[LDA] tetragonal In4 Ni3 in #139: ΔEf = -0.09 eV atom⁻¹
[PBE] tetragonal Pb1 Se2 Zn1 in #140: ΔEf = -0.48 eV atom⁻¹
[PBE] rhombohedral B6 Fe12 La1 in #166: ΔEf = -0.28 eV atom⁻¹
[rSCAN] monoclinic Ni2 O4 Pd1 Pt1 in #12 (remark: doubtful: it includes the strain energy of another functional's geometry): ΔEf = -0.85 eV atom⁻¹
[PBE+D3(BJ)] NbMoW2S4Se4 in P-6m2: ΔEf = -0.81 eV atom⁻¹
[PET-MAD-S 1.6 (machine-learned potential)] trigonal As3 C3 Mo1 Nb5 in #156: ΔEf = -0.50 eV atom⁻¹
[WC] TiMoC in R3m: ΔEf = -0.47 eV atom⁻¹
[PBE] cubic Cu2 O1 in #224: ΔEf = -0.39 eV atom⁻¹ [experiment: formation enthalpy -168.6 kJ/mol, or -0.5825 eV/atom (cubic)]
[PET-MAD-S 1.6 (machine-learned potential)] Cs2CuAlI6 in Fm-3m: ΔEf = -1.15 eV atom⁻¹
[PBE] trigonal C3 Ge5 in #156: ΔEf = 0.57 eV atom⁻¹
[PET-OMat-S (machine-learned potential)] hexagonal Hf1 N2 W1 in #187: ΔEf = -0.93 eV atom⁻¹
[PBEsol] orthorhombic Si2 V1 Zr1 in #26: ΔEf = -0.63 eV atom⁻¹